{"compound": "Bi3 adsorbed on clean wurtzite ZnO(101̄0)", "system": "most favorable lying-down configuration", "method": "r2SCAN+rVV10", "shortest Bi-Bi distance within the cluster [Å]": 2.96, "shortest distance to a surface O atom [Å]": 2.20, "net Bader charge on the cluster [e]": 0.73, "net Hirshfeld spin moment on the cluster [μB]": 0.5, "adhesion energy against the free cluster frozen in this shape (positive if bound) [eV]": 3.07}
{"compound": "6-atom Bi nanocluster on adsorbate-free beta-Si₃N₄(0001)", "system": "lowest-energy non-flat-lying structure", "method": "r2SCAN+rVV10", "remark": "the surface is metastable, as it has a lower form", "shortest Bi-Bi distance within the cluster [Å]": 3.00, "shortest distance to a surface N atom [Å]": 2.19, "net Bader charge on the cluster [e]": 2.28, "net Hirshfeld spin moment on the cluster [μB]": 0.0, "adhesion energy against the free cluster frozen in this shape (positive if bound) [eV]": 13.20}
{"compound": "3-atom Bi nucleus on a Pt(111) substrate", "system": "most favorable lying-down configuration", "method": "r2SCAN+rVV10", "remark": "the program warned about an electronic state", "shortest Bi-Bi distance within the cluster [Å]": 3.40, "shortest distance to a surface Pt atom [Å]": 2.62, "net Bader charge on the cluster [e]": 1.95, "net Hirshfeld spin moment on the cluster [μB]": 0.0, "adhesion energy against the free cluster frozen in this shape (positive if bound) [eV]": 10.92}